DFT results

* intermetallic Nb$_{4}$VMo (P$\bar{3}$m1, No. 164): DFT (r2SCAN) states at the Fermi level per eV per atom of its element (Nb 4d) 0.93, states at the Fermi level per eV per atom of its element (V 3d) 1.14, states at the Fermi level per eV per atom of its element (Mo 4d) 0.67
* strontium zinc germanide (Sr$_{2}$Zn$_{5}$Ge) (Cmcm, No. 63): DFT (r2SCAN) states at the Fermi level per eV per atom of its element (Sr 4d) 0.85, states at the Fermi level per eV per atom of its element (Zn 3d) 0.009, states at the Fermi level per eV per atom of its element (Ge 4s) 0.027, states at the Fermi level per eV per atom of its element (Ge 4p) 0.67
* AuAsSe (P1, No. 1): DFT (r2SCAN) states at the Fermi level per eV per atom of its element (Au 5d) 0.096, states at the Fermi level per eV per atom of its element (As 4s) 0.016, states at the Fermi level per eV per atom of its element (As 4p) 0.28, states at the Fermi level per eV per atom of its element (Se 4p) 0.17
* palladium indium sulfide (PdIn$_{5}$S$_{8}$) (F$\bar{4}$3m, No. 216): DFT (r2SCAN) states at the Fermi level per eV per atom of its element (Pd 4d) 2.15, states at the Fermi level per eV per atom of its element (In 5s) 0.031, states at the Fermi level per eV per atom of its element (In 5p) 0.024, states at the Fermi level per eV per atom of its element (S 3p) 0.26
* intermetallic Nb$_{2}$ZnIn (I4/mmm, No. 139): DFT (r2SCAN) states at the Fermi level per eV per atom of its element (Nb 4d) 0.59, states at the Fermi level per eV per atom of its element (Zn 3d) 0.012, states at the Fermi level per eV per atom of its element (In 5s) 0.022, states at the Fermi level per eV per atom of its element (In 5p) 0.091
* intermetallic CaPt$_{2}$Zn$_{3}$ (Cmcm, No. 63): DFT (r2SCAN) states at the Fermi level per eV per atom of its element (Ca 3d) 0.34, states at the Fermi level per eV per atom of its element (Pt 5d) 0.15, states at the Fermi level per eV per atom of its element (Zn 3d) 0.008
* intermetallic Cr$_{3}$Mn$_{5}$ (Cmmm, No. 65): DFT (r2SCAN) states at the Fermi level per eV per atom of its element (Cr 3d) 0.47, states at the Fermi level per eV per atom of its element (Mn 3d) 0.32
* barium aluminum tin silicide (Ba$_{3}$Al$_{2}$SnSi) (Imm2, No. 44): DFT (r2SCAN) states at the Fermi level per eV per atom of its element (Ba 5d) 0.52, states at the Fermi level per eV per atom of its element (Al 3p) 0.25, states at the Fermi level per eV per atom of its element (Sn 5s) 0.006, states at the Fermi level per eV per atom of its element (Sn 5p) 0.14, states at the Fermi level per eV per atom of its element (Si 3p) 0.14